DFT results

tetragonal MgLa2CoC (P4/mmm) by DFT (LDA) -> density of states within about 0.2 eV of the Fermi energy 0.696 states/eV per atom
orthorhombic C4H6O2 (Fdd2) by HSE06+D3 -> calculated band gap 6.26 eV
RuPd2NiSi4 (Pm) by WC -> density of states within about 0.2 eV of the Fermi energy 0.246 states/eV per atom
trigonal LaZrNi2Ge2 (P-3m1) by MACE-MPA-0 (machine-learned potential) -> elastic tensor component C44 45.57 GPa, isotropic Poisson ratio (VRH) 0.276, polycrystalline P-wave velocity 4.864 km s⁻¹, polycrystalline transverse sound velocity 2.707 km s⁻¹, θ_D from elastic constants 338.1 K
hexagonal Hf5Ge3 (P63/mcm), at 8 GPa by DFT-PBEsol -> density of states within about 0.4 eV of the Fermi energy 0.462 states/eV per atom
monoclinic ordered AlSe0.5S0.5 (P2/m) by DFT-r2SCAN -> enthalpy of formation -0.87 eV atom⁻¹
monoclinic LiLa2RuO6 (P21/c), -2.4% biaxial strain in the (001) plane by DFT-r2SCAN -> maximum distance from La to its first-shell neighbors 2.760 Å, strain component in the direction normal to (001) 1.974 %
rhombohedral CS14 (R-3m), +3% biaxial strain in the (0001) plane, other dimensions held by r2SCAN+D3(BJ) -> CBM effective mass 0.62 mₑ